DFT results

lithium metaplumbate(110) (space group C2/c); DFT (r2SCAN); E_surf 0.78 J m⁻²
Lu2FeAl3(10-11) (space group R-3m); DFT (r2SCAN); E_surf 1.58 J m⁻²
NaFe4B4 (space group P42/n), (120) surface; DFT (r2SCAN); E_surf 1.79 J m⁻²
AgTa2F12(101) (space group P-1); r2SCAN+rVV10; E_surf 0.20 J m⁻²